DFT results

Calculations on a 2D sheet of YFBr₂ (Immm, #71) (thickness 1 layer) with r2SCAN+D3(BJ) yield an energy of cleavage of 0.17 J/m2.
With CHGNet 0.3.0 (machine-learned potential), we obtain for the Sr₂CoReO₆ (010) surface (P2₁/c, #14) (8.3 Å thin film) (remark: not the ground state) a γ_surf of 0.67 J/m2.
With r²SCAN, we obtain for a neutral Si vacancy (site 1 of 5) in Si₅C (P2/m, #10) (24 atoms/cell) an average outward breathing displacement of the defect's nearest neighbours of 0.124 Å and a maximum displacement of a host atom from its unrelaxed position of 0.522 Å.
Calculations on a neutral In vacancy (site 3 of 4) in In₆N₅As (Cm, #8) (36 atoms/cell) with r²SCAN yield a maximum displacement of a host atom from its unrelaxed position of 3.269 Å.
With r²SCAN, we obtain for Ni₅Cu₄ (I4/mmm, #139) (remark: doubtful) an E_f of 0.06 eV/atom.
With GGA-PBEsol, we obtain for MnGaAl (Amm2) an a of 4.206 Å, a cell parameter along the b axis of 5.227 Å, a c lattice constant of 8.406 Å, a mass per unit volume of 5.450 g/cm3, a mean nearest-neighbor separation of 2.471 Å and an average distance from Al to its 10 nearest neighbors of 2.697 Å.
With r²SCAN, we obtain for the Ca₄Zn₃In (100) surface (I4/mmm, #139) (5.2 Å thin film) a density of states N(E) averaged over approximately EF ± 0.2 eV of 0.522 states/eV per atom.
With PBEsol+DMFT, we obtain for a Ge atom occupying a Si lattice site (next to 6 Fe, 1 Ir and 6 Si) in Fe₃IrSi₄ (R3, #146) (1 of 16 replaced) a largest persistent d-electron local moment in the paramagnet of 0.568 μ_B and a maximum short-time (τ = 0) d-shell moment of 1.700 μ_B.
With PBEsol+D3(BJ), we obtain for the InAs (001) surface (P4₂/mnm, #136) (10.8 Å thin film) (remark: doubtful: it includes the strain energy of another functional's geometry) a γ_surf of 0.76 J/m2. Measurements on InAs (F-43m) find a surface energy of 0.43 J/m² (single crystal, (110) face, indentation).
Calculations on a Zn atom occupying a B lattice site in BSi₂P (I-42d, #122) (1 of 10 replaced) with HSE yield a calculated largest gap near EF of 0.642 eV and a calculated HOMO-LUMO gap of 0.000 eV.
Calculations on Hf₄TiW (Amm2, #38) with r2SCAN-L yield an atomic volume of 20.4 Å^3/atom.
Calculations on a neutral Br vacancy (site 1 of 2) in Cs₂NbSBr₅ (I4mm, #107) (36 atoms/cell) with HSE yield a calculated largest gap near EF of 1.752 eV, a calculated HOMO-LUMO gap of 0.599 eV, a total spin magnetic moment of the cell of 1 μ_B and a largest on-site spin moment of 0.808 μ_B.
Calculations on Zr3PAs (Cmcm) with HISS yield a density of states N(E) averaged over approximately EF ± 0.4 eV of 0.357 states/eV per atom.
With HSE06+D3(BJ), we obtain for SnTiNb2S8 (Cm) (remark: doubtful: it includes the strain energy of another functional's geometry) an E_f of -1.11 eV/atom.
Calculations on neutral O at an interstitial site in W₂S₃Se (Imm2, #44) (pure-element reservoirs, 24-atom supercell) with r2SCAN+D3(BJ) yield an energy of formation of -0.08 eV.
With TM, we obtain for Lu substituting for La in LaGa2Al2 (I4/mmm) (1 in 9) a density of states N(E) averaged over approximately EF ± 0.4 eV of 0.440 states/eV per atom.
With r²SCAN, we obtain for neutral interstitial Li in Rb₂LiVBr₆ (P-3m1, #164) (30 atoms/cell) a spin polarization near the Fermi level of 100 %, a total spin magnetic moment of the cell of 7 μ_B and a largest on-site spin moment of 2.222 μ_B.
With r²SCAN, we obtain for the AcBr₂I (110) surface (Cmcm, #63) (8.9 Å thin film) an E_vac − E_CBM of 2.63 eV.
Calculations on a neutral Ir-on-Pt antisite defect (next to 2 Ir and 10 Pt) in IrPt₇ (Fm-3m, #225) (32 atoms/cell) with OFR2 yield a density of states N(E) averaged over approximately EF ± 0.4 eV of 1.485 states/eV per atom.
Calculations on the CaAl₂O₄ (010) surface (P2₁/m, #11) (3.8 Å thin film) with GGA-PBEsol yield a calculated bandgap of 3.78 eV.
With HSE, we obtain for a neutral Cr-on-Pd antisite defect in a sheet of CrPd₂O₆ (27 atoms/cell) a calculated HOMO-LUMO gap of 1.776 eV, a total spin magnetic moment of the cell of 8 μ_B and a largest on-site spin moment of 1.861 μ_B.
Calculations on Ag₄Cu₄PO₅ (P2/c, #13) (middle impurity pair) with SevenNet-l3i5 (machine-learned potential) yield an energy change ΔE on forming the pair from isolated defects of -0.247 eV.
With HISS, we obtain for Li substituting for Pd in PdCu2Sn2 (P-6m2) (1 in 6) a density of states N(E) averaged over approximately EF ± 0.4 eV of 0.252 states/eV per atom.
Calculations on a neutral Ge vacancy (3-fold site) in Ni2Zr3Ge4 (C2/m) (27-atom cell) with r²SCAN yield a density of states N(E) averaged over approximately EF ± 0.4 eV of 0.504 states/eV per atom.